DFT results

| Compound | Symmetry | Case | Functional | Remark | Result |
|---|---|---|---|---|---|
| wurtzite AlN | P63mc | Be on Al's site next to a vacancy of Al, net spin 1 μB at charge +1 and 0 μB at charge 0, in a metastable form at charge 0 | DD-r²SCAN | the same atoms are lower as another defect; such values missed their lab check | relaxation energy (charge +1, from the geometry of charge 0) 0.80 eV; Huang Rhys factor (charge +1, from the geometry of charge 0) 12; effective phonon energy (charge +1, along the +1/0 configuration coordinate) 58 meV; relaxation energy (charge 0, from the geometry of charge +1) 0.89 eV; Huang Rhys factor (charge 0, from the geometry of charge +1) 13; effective phonon energy (charge 0, along the +1/0 configuration coordinate) 62 meV |
| diamond (C) | - | point defect $\mathrm{Cu_{C}}$, net magnetization 2 μB (q = -1), 1 μB (q = -2) | DD-r²SCAN | such values missed their lab check | relaxation energy (charge -1, from the geometry of charge -2) 0.16 eV; Huang Rhys factor (charge -1, from the geometry of charge -2) 3.2; effective phonon energy (charge -1, along the -1/-2 configuration coordinate) 48 meV; relaxation energy (charge -2, from the geometry of charge -1) 0.16 eV; Huang Rhys factor (charge -2, from the geometry of charge -1) 3.2; effective phonon energy (charge -2, along the -1/-2 configuration coordinate) 50 meV |
| α-Al$_2$O$_3$ | - | point defect $\mathrm{Rh_{i}}$, net magnetization 1 μB (q = +2), 2 μB (q = +1) | HISS | such values missed their lab check | relaxation energy (charge +2, from the geometry of charge +1) 1.67 eV; Huang Rhys factor (charge +2, from the geometry of charge +1) 21; effective phonon energy (charge +2, along the +2/+1 configuration coordinate) 72 meV; relaxation energy (charge +1, from the geometry of charge +2) 1.79 eV; Huang Rhys factor (charge +1, from the geometry of charge +2) 23; effective phonon energy (charge +1, along the +2/+1 configuration coordinate) 71 meV |
| diamond cubic Si | - | point defect $\mathrm{Cl_{Si}}$, net magnetization 1 μB (q = +2), 0 μB (q = +1) | HSE06 | the spin is unsure; may be a broken-symmetry spin state; such values missed their lab check | relaxation energy (charge +2, from the geometry of charge +1) 0.09 eV; Huang Rhys factor (charge +2, from the geometry of charge +1) 5.1; effective phonon energy (charge +2, along the +2/+1 configuration coordinate) 18 meV; relaxation energy (charge +1, from the geometry of charge +2) 0.07 eV; Huang Rhys factor (charge +1, from the geometry of charge +2) 4.2; effective phonon energy (charge +1, along the +2/+1 configuration coordinate) 17 meV |
| 4H-SiC | - | point defect $\mathrm{Be_{Si}}$, at the h site of Si, total magnetic moment 2 μ_B for q = 0 and 1 μ_B for q = -1 | HSE06 | the spin is unsure; from an extrapolated curve; such values missed their lab check | relaxation energy (charge 0, from the geometry of charge -1) 0.31 eV; Huang Rhys factor (charge 0, from the geometry of charge -1) 5.5 |
| β-Si$_3$N$_4$ | - | ($\mathrm{H_{i}}$ + $\mathrm{C_{Si}}$) complex, net magnetization 0 μB (q = +1), 1 μB (q = 0) | DD-r²SCAN | one charge is never the lowest (negative U); such values missed their lab check | relaxation energy (charge +1, from the geometry of charge 0) 1.33 eV; relaxation energy (charge 0, from the geometry of charge +1) 1.07 eV |
| hexagonal GaN | - | point defect $\mathrm{Mo_{Ga}}$, net magnetization 0 μB (q = +3), 1 μB (q = +2) | HISS | such values missed their lab check | relaxation energy (charge +3, from the geometry of charge +2) 0.71 eV; Huang Rhys factor (charge +3, from the geometry of charge +2) 12; effective phonon energy (charge +3, along the +3/+2 configuration coordinate) 54 meV; relaxation energy (charge +2, from the geometry of charge +3) 0.73 eV; Huang Rhys factor (charge +2, from the geometry of charge +3) 13; effective phonon energy (charge +2, along the +3/+2 configuration coordinate) 53 meV |
| α-quartz SiO$_2$ | No. 154 | point defect $\mathrm{Ir_{i}}$, total magnetization (μB): 0 for q = +3, 1 for q = +2, metastable minimum for q = +2 | DD-r²SCAN | a lower electronic state was found; an unsure charge correction; such values missed their lab check | relaxation energy (charge +3, from the geometry of charge +2) 1.79 eV; Huang Rhys factor (charge +3, from the geometry of charge +2) 78; effective phonon energy (charge +3, along the +3/+2 configuration coordinate) 19 meV; relaxation energy (charge +2, from the geometry of charge +3) 1.85 eV; Huang Rhys factor (charge +2, from the geometry of charge +3) 100; effective phonon energy (charge +2, along the +3/+2 configuration coordinate) 16 meV |
| monoclinic HfO$_2$ | - | point defect $\mathrm{Ta_{i}}$, net magnetization 1 μB (q = +2), 0 μB (q = +1) | DD-r²SCAN | such values missed their lab check | relaxation energy (charge +2, from the geometry of charge +1) 0.81 eV; Huang Rhys factor (charge +2, from the geometry of charge +1) 23; effective phonon energy (charge +2, along the +2/+1 configuration coordinate) 26 meV; relaxation energy (charge +1, from the geometry of charge +2) 0.75 eV; Huang Rhys factor (charge +1, from the geometry of charge +2) 22; effective phonon energy (charge +1, along the +2/+1 configuration coordinate) 25 meV |
| β-Ga2O3 | C2/m | vacancy of O next to interstitial H, on the O site with 3 Ga neighbours at a mean 1.91 Å, net spin 1 μB at charge +2 and 0 μB at charge +1, in a metastable form at charge +2 | DD-r²SCAN | one charge is never the lowest (negative U); the pair isn't bound at some charges; from an extrapolated curve; such values missed their lab check | relaxation energy (charge +2, from the geometry of charge +1) 1.17 eV; Huang Rhys factor (charge +2, from the geometry of charge +1) 30 |
| zinc-blende SiGe | F-43m | interstitial H, an ordered alloy, net spin 0 μB at charge +1 and 1 μB at charge 0, in a metastable form at charge 0 | HISS | one charge is never the lowest (negative U); such values missed their lab check | relaxation energy (charge +1, from the geometry of charge 0) 0.12 eV; Huang Rhys factor (charge +1, from the geometry of charge 0) 5.1; effective phonon energy (charge +1, along the +1/0 configuration coordinate) 24 meV; relaxation energy (charge 0, from the geometry of charge +1) 0.08 eV; Huang Rhys factor (charge 0, from the geometry of charge +1) 4.6; effective phonon energy (charge 0, along the +1/0 configuration coordinate) 17 meV |
| diamond-cubic Ge | Fd-3m | Sn on Ge's site next to interstitial H, net spin 0 μB at charge +1 and 1 μB at charge 0, in a metastable form at charge +1 | DD-r²SCAN | one charge is never the lowest (negative U); the pair isn't bound at some charges; one charge would lose its carrier to a band; such values missed their lab check | relaxation energy (charge +1, from the geometry of charge 0) 0.04 eV; Huang Rhys factor (charge +1, from the geometry of charge 0) 3.1; effective phonon energy (charge +1, along the +1/0 configuration coordinate) 12 meV; relaxation energy (charge 0, from the geometry of charge +1) 0.05 eV; Huang Rhys factor (charge 0, from the geometry of charge +1) 3.9; effective phonon energy (charge 0, along the +1/0 configuration coordinate) 13 meV |
| InGaZnO$_4$ | No. 10 | point defect $\mathrm{S_{O}}$, cation-ordered structure, O site coordinated by 2 Ga + 2 Zn, average distance 1.99 Å, total magnetic moment 1 μB for q = +3 and 0 μB for q = +2, metastable configuration for q = +3 | HSE06 | one charge is never the lowest (negative U); an unsure charge correction; such values missed their lab check | relaxation energy (charge +3, from the geometry of charge +2) 0.83 eV; Huang Rhys factor (charge +3, from the geometry of charge +2) 35; effective phonon energy (charge +3, along the +3/+2 configuration coordinate) 18 meV; relaxation energy (charge +2, from the geometry of charge +3) 1.08 eV; Huang Rhys factor (charge +2, from the geometry of charge +3) 47; effective phonon energy (charge +2, along the +3/+2 configuration coordinate) 19 meV |
| cubic InP | No. 216 | point defect $\mathrm{Si_{P}}$, net magnetization 1 μB (q = 0), 0 μB (q = -1) | r2SCAN | depends on the cell's size; such values missed their lab check | relaxation energy (charge 0, from the geometry of charge -1) 0.05 eV; Huang Rhys factor (charge 0, from the geometry of charge -1) 2.4; effective phonon energy (charge 0, along the 0/-1 configuration coordinate) 12 meV; relaxation energy (charge -1, from the geometry of charge 0) 0.06 eV; Huang Rhys factor (charge -1, from the geometry of charge 0) 2.8; effective phonon energy (charge -1, along the 0/-1 configuration coordinate) 16 meV |